Calculated properties

Formula; Symmetry; Case; Theory; Volume [Å³/atom]
TiMo₅; P4/mmm, #123; uniaxial strain ∥ [100]: -2%; DFT (PBE); 15.7